Calculations on Mn2LaKO6 in No. 123 (spin-restricted) with DFT (PBE) yield a DOS within ~0.2 eV of EF of 0.747 states/eV per atom.